Simulation summary

r²SCAN+rVV10 predicts that amorphous IGZO (In:Ga:Zn = 38:33:29) (remark: a learned potential made the glass) has a mass density of 6.04 g cm⁻³.